DFT results

Q: What does DFT-HSE06 give for Cl migration by the interstitial mechanism in AlAs (space group F-43m) (zinc-blende, charge +1)?
A: The E_mig for 3D diffusion is 1.29 eV.

Task: estimate the r²SCAN with HSE06 band edges result for Al_Zn in cubic ZnBe3Te4 (space group P-43m, no. 215).
Answer: (+/-) defect level above the top of the valence band 2.48 eV and (+/-) defect level below the bottom of the conduction band 0.23 eV

Q: What does r²SCAN+rVV10 with HSE06 band edges give for H_i in tetragonal Ga2TeS4 (space group I4/m, no. 87) (remark: further charges may be stable)?
A: The ZPL for capture of a valence-band hole (initial charge state -1) is 1.50 eV, the lattice relaxation energy for hole capture by the -1 charge state is 0.86 eV, the emission maximum assuming radiative hole capture by a center of charge -1 is 0.64 eV and the photoluminescence linewidth at 300 K for recombination of a valence-band hole with the defect in charge state -1 is 0.59 eV.

Q: What does r²SCAN with HSE06 band edges give for Zr_Y in monoclinic Cs3Y(PO4)2 (space group P21, no. 4) (Wyckoff site 2a, x = 0.16, y = 0.15, z = 0.66)?
A: The photoluminescence linewidth at 300 K for recombination of a valence-band hole with the defect in charge state 0 is 0.83 eV.

Task: estimate the r²SCAN+rVV10 result for a neutral S vacancy in AgInSeS (space group Cc) (S-rich).
Answer: formation energy E_f 2.0 eV

Q: What does r²SCAN with HSE06 band edges give for Li on Hf's site in Li2HfO3 (space group C2/c)?
A: The zero-phonon line energy E_ZPL for capture of an electron by the defect with charge -2 is 4.00 eV, the lattice reorganization energy λ (e⁻ capture, initial q = -2) is 1.52 eV, the average phonon energy ⟨ħω⟩ for electron trapping at a defect of charge -2 is 58 meV, the lower bound on the Huang–Rhys factor S for electron capture in charge state -2 is 26.5, the classical NMP barrier (e⁻ capture, initial charge state -2) is 1.01 eV and the emission maximum assuming radiative electron capture by a center of charge -2 is 2.48 eV.

Q: What does DFT-HSE06 give for a random alloy of La0.75Sc0.25VO4 (space group I41/amd)?
A: The theoretical Eg (with SOC) is 4.37 eV and the theoretical band-gap bowing is 0.68 eV.

Task: estimate the DFT-r2SCAN result for the (001) surface of Ca2BN2F (space group Pnma) (ending in Ca over N, from the bulk band edges).
Answer: CBM depth below vacuum 1.6 eV

Task: estimate the r²SCAN+rVV10 with HSE06 band edges result for Sb_Se in rhombohedral ScSiSe3 (space group R-3, no. 148) (growth conditions giving the lowest defect formation energy) (remark: further charges may be stable).
Answer: formation energy E_f of the defect with charge +3 for a Fermi level at the top of the valence band 0.42 eV, formation energy E_f of the defect with charge +2 for a Fermi level at the top of the valence band 0.81 eV, formation energy E_f of the defect with charge +1 for a Fermi level at the top of the valence band 1.10 eV, formation energy E_f of the defect with charge 0 for a Fermi level at the top of the valence band 1.91 eV and formation energy E_f of the defect with charge -1 for a Fermi level at the top of the valence band 3.21 eV

Q: What does DFT-r2SCAN give for the (0 0 1) orthorhombic SrHo2S4 surface (space group Pnma, no. 62) (S termination above S and Sr) (remark: 4f levels left out)?
A: The occupied surface-state energy relative to the VBM is 0.11 eV and the azimuthally averaged tensile surface stress is 0.5 N/m.

Q: What does r²SCAN+rVV10 give for the (1 0 1) tetragonal Sr3SnS4 surface (space group I4/mmm, no. 139) (half a layer of SnS termination above SrS)?
A: The Δz of surface Sn (positive away from the slab center) is -0.17 Å and the Δz of surface S (positive away from the slab center) is -0.04 Å.

Q: What does r²SCAN+rVV10 with HSE06 band edges give for V_Zn in triclinic ZnC6H2O4N2·2H2O (space group P-1, no. 2) (chemical potentials set by the host's decomposition products) (remark: further charges may be stable)?
A: The formation energy (EF = Eg/2) is 4.89 eV.

Q: What does DFT-r2SCAN give for the (1 1 0) orthorhombic CaSn surface (space group Cmcm, no. 63) (Ca termination above Sn)?
A: The Δz of surface Ca (positive away from the slab center) is -0.36 Å.

Task: estimate the r²SCAN with HSE06 band edges result for H_i in monoclinic Na4MgTeO6 (space group C2, no. 5) (growth conditions giving the lowest defect formation energy).
Answer: formation energy E_f of the defect with charge +1 for a Fermi level at the top of the valence band -1.66 eV, formation energy E_f of the defect with charge 0 for a Fermi level at the top of the valence band 1.93 eV and formation energy E_f of the defect with charge -1 for a Fermi level at the top of the valence band 5.72 eV

Task: estimate the DFT-r2SCAN result for the (0 0 1) monoclinic RbSO2F surface (space group P21/m, no. 11) (F termination above S).
Answer: theoretical surface bandgap Eg 4.63 eV

Task: estimate the DFT-HSE06 result for V_H in monoclinic CaB12H12 (space group C2/c, no. 15) (Wyckoff site 8f, x = 0.23, y = 0.46, z = 0.4) (remark: further charges may be stable).
Answer: (+/0) defect level above the top of the valence band 2.64 eV, donor ionization energy (+/0) 3.74 eV, acceptor ionization energy (0/-) 4.93 eV and (0/-) defect level below the bottom of the conduction band 1.45 eV